First-principles data

## β-cristobalite silica (space group I-42d), [100] axis strained uniaxially by +3%
DFT (r2SCAN) results
strain energy: 2.193 meV atom⁻¹
uniaxial stress σ (positive in tension): 1.960 GPa

## In2Al2P3As (space group R3m), -1.5% biaxial strain in the (0001) plane
PET-OMAD-S (machine-learned potential) results
strain energy: 4.821 meV atom⁻¹
mean biaxial stress (tension positive): -2.222 GPa

## Sn6Si3Ge (space group R3m), [11-20] axis strained uniaxially by +1%
DFT (r2SCAN) results
strain energy: 0.643 meV atom⁻¹
uniaxial stress σ (positive in tension): 0.796 GPa

## BaS3 (space group P-421m), +1% biaxial strain in the (001) plane
vdW-DF-C09 results
strain energy: 1.339 meV atom⁻¹
mean biaxial stress (tension positive): 0.887 GPa

## BeZn4S5 (space group I-4m2), -1.2% equibiaxial strain in (001)
PET-OMAD-S+D3(BJ) (machine-learned potential) results
strain energy: 1.678 meV atom⁻¹
mean biaxial stress (tension positive): -1.287 GPa

## Sr2Li2HfSe5 (space group C2/m), -1.5% biaxial strain in the (001) plane
PET-OMAD-S (machine-learned potential) results
strain energy: 3.154 meV atom⁻¹
mean biaxial stress (tension positive): -1.460 GPa

## K2SeS (space group P63mc), +1.5% biaxial strain in the (0001) plane
DFT-LDA results
strain energy: 2.180 meV atom⁻¹
mean biaxial stress (tension positive): 0.817 GPa

## silver tetrachloroaurate (space group C2/c), +2% equibiaxial strain in (001)
r²SCAN+D3(BJ)-ATM+SOC results
strain energy: 0.855 meV atom⁻¹
mean biaxial stress (tension positive): 0.254 GPa

## Cs2SiS3 (space group C2/m), -1.5% uniaxial strain along [010]
DFT (PBEsol) results
strain energy: 0.777 meV atom⁻¹
uniaxial stress σ (positive in tension): -0.526 GPa

## Ba4SrTe5 (space group R-3m), +1.2% uniaxial strain along [0001]
SevenNet-0 (machine-learned potential) results
strain energy: 0.411 meV atom⁻¹
uniaxial stress σ (positive in tension): 0.262 GPa

## AlB5P5As (space group Pm), +2% uniaxial strain along [010], other dimensions held
DFT (r2SCAN) results
strain energy: 4.995 meV atom⁻¹
uniaxial stress σ (positive in tension): 5.904 GPa

## Hf4TiS6Se4 (space group P3m1), [1-100] axis strained uniaxially by +1%
rVV10 results
strain energy: 0.794 meV atom⁻¹
uniaxial stress σ (positive in tension): 1.183 GPa